DFT results

Task: estimate the PBE0@PBE result for K3TaNb2O9 (space group Amm2).
Answer: computed direct gap E$_{g}$,dir 4.936 eV